First-principles data

LDA on r2SCAN+rVV10 geometries gives an isolated slab with 3 metal-atom layers built from bulk ferroelectric Pca21 HfO2 in the (011) orientation (polar c axis, bare surfaces, positive and negative faces defined by the polarization before relaxation) (remark: not checked against measurements) a bulk energy difference ΔE, parent phase minus monoclinic (P21/c) phase of 48.6 meV per cation.
LAK on r2SCAN geometries gives an In atom (bonded to 6 O; 3.35 Å from the defect) at an O vacancy holding one H (charge -1; as H on metal; the missing O was bonded to 2 Ga and 1 Zn; nearest metals Zn at 1.9 Å, Ga at 2.0 Å, Ga at 2.7 Å, Ga at 3.2 Å and In at 3.4 Å) in amorphous indium gallium zinc oxide with an atomic ratio of In:Ga:Zn = 1:3:2 (remark: such values missed their lab check, which had only other elements; a learned potential made the glass; metals trap two of the electrons, and in HSE06 such forms are almost never as stable as charge +1) an indium-115 quadrupolar coupling C_Q of 351 MHz.
ωB97M-V//PBE0-D3(BJ) gives the gas-phase reaction Ga(NMe2)3 → GaH(NMe2)2 + MeN=CH2 (remark: not checked against measurements) a heat of reaction at 298 K (ΔH, negative if exothermic) of 110.4 kJ/mol, a reaction free energy at 298 K and 1 bar of 57 kJ/mol, a reaction free energy at 500 K and 1 bar of 19 kJ/mol and a reaction free energy at 700 K and 1 bar of -20 kJ/mol.
BEEF-vdW on rescaled rev-vdW-DF2 geometries gives interstitial H in the Ru(0001) subsurface (1.7 H atoms/nm², lowest-energy site within 2.15 Å below the surface) (remark: the same calculation in rev-vdW-DF2 missed its lab check on pure metals) a H solution energy relative to half a gas-phase H2 molecule (negative if exothermic) of 0.60 eV and a relative energy (on-surface hydrogen taken as zero) of 1.01 eV.
PBE0-D3(BJ) predicts that gaseous Ca(dmp)2 (dmp: 3-dimethylaminopropyl) has a μ of 4.37 D, a highest occupied molecular orbital (HOMO) energy of -4.20 eV, a calculated ε_LUMO − ε_HOMO of 3.72 eV, a zero point energy of 866.2 kJ/mol, a standard molar entropy at 298 K of 563 J/(mol K) and a harmonic frequency of the strongest IR band of 2960 cm^-1.
ωB97M-V/SMD//B3LYP-D4 predicts that the aqueous-phase oxidation of Si(OH)3-SiH3 (a model cluster for silicon) by HO2⁻ at the Si-Si bond (2 extra explicit H2O, [etchant] = 1 M, multistep oxidation pathway) (remark: this method missed its lab check; the change with temperature is unreliable) has a largest free energy barrier at 80 °C measured from the reactants or any preceding minimum of 33.3 kJ/mol and a log10 k (Eyring, per bond, k in s⁻¹, 80 °C, 1 M etchant) of 7.9.
B2GP-PLYP-D3(BJ)//ωB97X-D3(BJ) gives the gas-phase dissociation Al(NEtMe2) → Al + NEtMe2 (remark: not checked against measurements) an energy required to break the bond at T = 0 K of 0.67 eV.
RPBE on rescaled rev-vdW-DF2 geometries predicts that F in place of one Si atom 2.3 Å below the Mo/Si-terminated tetragonal MoSi2(110) surface (remark: the same calculation in rev-vdW-DF2 missed its lab check on pure metals) has a reaction energy for substituting F for Si, consuming HF(g) and yielding ½ H2(g) and Si(s) of 3.79 eV and an energy of segregation from the corresponding site 4.5 Å deep to this site (negative if favorable) of 0.08 eV.